Calculated properties

According to r2SCAN+rVV10, MgI₂(011̄2) in #164 (remark: perhaps lowered by a distortion) has a γ_surf of 0.17 J/m^2.